amorphous Hf53La19Y19Si9 oxide by r²SCAN+rVV10 (remark: a learned potential made the glass) → κ_min (Cahill-Pohl, 300 K) 0.87 W m⁻¹ K⁻¹, Cahill-Pohl minimum thermal conductivity at high temperature 0.96 W m⁻¹ K⁻¹, longitudinal sound velocity vl 4.78 km/s, vT 2.46 km/s
non-crystalline As0.39Se0.42S0.19 by r²SCAN+rVV10 (remark: a learned potential made the glass) → high-frequency relative permittivity (ε∞) 7.59, static dielectric constant κ 10.7
non-crystalline Ge0.16Te0.42Se0.29S0.13 by r²SCAN+rVV10 (remark: a learned potential made the glass; its conductivities tend to be high) → κ_min (Cahill-Pohl, 300 K) 0.25 W m⁻¹ K⁻¹, Cahill-Pohl minimum thermal conductivity at high temperature 0.25 W m⁻¹ K⁻¹, longitudinal sound velocity vl 2.22 km/s, vT 1.22 km/s
non-crystalline silicon strontium tantalum oxynitride (Sr/(Si+Sr+Ta) = 0.29, Ta/(Si+Sr+Ta) = 0.17, N/(N+O) = 0.35) by r²SCAN (remark: a learned potential made the glass) → formation energy per atom -2.339 eV atom⁻¹
non-crystalline Ta0.72Zr0.23Nb0.05O2.385 by r²SCAN+rVV10 (remark: a learned potential made the glass) → harmonic lattice specific heat CV at 500 K 0.382 kJ/(kg K), harmonic lattice specific heat CV at 600 K 0.396 kJ/(kg K)
non-crystalline Zr–O (33.3 at.% Zr and 66.7 at.% O), Sc-on-Zr substitution (Sc(Zr)), site-averaged by HSE06 (remark: this method failed its lab check; a learned potential made the glass) → transition level ε(0/-) measured from the VBM 1.04 eV, transition level ε(0/-) measured down from the CBM 4.17 eV
non-crystalline As0.46Sb0.18Se0.36 by r²SCAN (remark: a learned potential made the glass) → dielectric constant κ (static) 19.614
non-crystalline B0.7Si0.22Na0.08O1.53 by r²SCAN+rVV10 (remark: a learned potential made the glass) → high-frequency relative permittivity (ε∞) 2.22, static dielectric constant κ 4.43
non-crystalline B0.48C0.13N0.39 (3.109 g/cc) by r²SCAN+rVV10 (remark: a learned potential made the glass; the glass is under strong stress) → harmonic lattice specific heat CV at 500 K 1.32 kJ/(kg K), harmonic lattice specific heat CV at 600 K 1.49 kJ/(kg K)
non-crystalline silicon aluminum yttrium oxynitride (Al/(Si+Al+Y) = 0.3, Y/(Si+Al+Y) = 0.05, N/(N+O) = 0.55) by r²SCAN+rVV10 (remark: a learned potential made the glass) → high-frequency relative permittivity (ε∞) 3.43, static dielectric constant κ 8.79
non-crystalline In0.42Sn0.4W0.18O1.97 by r²SCAN+rVV10 (remark: a learned potential made the glass) → density d 6.71 g/cc
amorphous C80H20 at 2.340 g/cm³ by r²SCAN+rVV10 (remark: a learned potential made the glass) → harmonic lattice specific heat CV at 100 K 0.125 kJ/(kg K), harmonic lattice specific heat CV at 150 K 0.273 kJ/(kg K), harmonic lattice specific heat CV at 200 K 0.446 kJ/(kg K), harmonic lattice specific heat CV at 250 K 0.627 kJ/(kg K), harmonic lattice specific heat CV at 300 K 0.807 kJ/(kg K), harmonic lattice specific heat CV at 400 K 1.13 kJ/(kg K)